DFT results

Within ωB97X-D3(BJ), the gas-phase ligand exchange ScCp2Cl + GeH4 → ScHCp2 + GeH3Cl is found to have a Sc-Cl distance (reacting bond in the first reactant) of 2.37 Å, a Sc-Cl Mayer bond order (reacting bond in the first reactant) of 1.00, a Hirshfeld charge on the Sc in the first reactant of 0.44 e, a Ge-H distance (reacting bond in the second reactant) of 1.53 Å, a Ge-H Mayer bond order (reacting bond in the second reactant) of 0.96 and a Hirshfeld charge on the Ge in the second reactant of 0.24 e.